Sr<sub>2</sub>YBiSe<sub>5</sub> in Cm, #8 by DFT-r2SCAN => volumetric mass density 5.09 g/cm^3, energy relative to competing phases 30 meV per atom, atomisation energy per atom 4.28 eV/atom